Simulation summary

- (100)-oriented Bi$_{2}$Sn$_{4}$SiO$_{13}$ surface (#15): r2SCAN+rVV10 surface energy σ 0.38 J m⁻²
- GeV2O7 (Pa-3): r2SCAN+U bulk modulus 61 GPa